First-principles data

oxygen vacancy with incorporated nitrogen near the interface between amorphous Al₂O₃ and the amorphous InGaZnO₄ beneath it, 2.0 Å from interface 1 on the amorphous Al₂O₃ side / HISS (remark: one site in one model; shallow levels aren't counted; the defect moves or rebonds away from this site; includes a wider rearrangement of the stack; a more oxidized form may be more stable) / stable charge state at the VBM of amorphous InGaZnO₄: 5 e
an O vacancy with added NH near the interface of amorphous SiO2 on amorphous InGaZnO4, 1.3 Å into the amorphous InGaZnO4 from interface 1 / HISS (remark: one site in one model; shallow levels aren't counted; the passivant doesn't stay bonded at the defect; the defect moves or rebonds away from this site; a more oxidized form may be more stable) / stable charge state at the VBM of amorphous InGaZnO₄: 6 e
near-interface C_O plus H in an a-HfO₂/a-InGaZnO₄ stack, 1.0 Å from interface 2 on the amorphous InGaZnO₄ side / r²SCAN (remark: one site in one model; shallow levels aren't counted; the passivant doesn't stay bonded at the defect; includes a wider rearrangement of the stack) / stable charge state at the VBM of amorphous InGaZnO₄: 7 e / stable charge q with the Fermi energy at the amorphous InGaZnO₄ conduction-band edge: 5 e